- CaAuF7 in Imma: hybrid DFT (HSE06) theoretical band gap E<sub>g</sub> 3.4 eV
- TlAgOF<sub>2</sub> in Pnma: DFT-PBE theoretical band gap E<sub>g</sub> 0.0 eV
- Ni<sub>2</sub>CuGa<sub>4</sub> in P4/mmm: DFT (r2SCAN) formation energy -0.2 eV atom⁻¹
- double perovskite Sr<sub>2</sub>AlTaO<sub>6</sub> in Fm-3m: hybrid DFT (HSE06) net magnetic moment μ 0.0 Bohr magnetons per atom